Cu2HgSnTe2S2 in C2
functional: HSE06
calculated band gap: 0.6 eV